DFT results

| compound | theory | remark | transition level above valence band (-1/-2) [eV] | transition level below conduction band (-1/-2) [eV] | transition level relative to the vacuum level (-1/-2) [eV] |
|---|---|---|---|---|---|
| a vacancy of W in free-standing monolayer 2H-WSe2 | HSE | a charge is only barely stable; such values missed their lab check | 2.01 | 0.06 | -3.46 |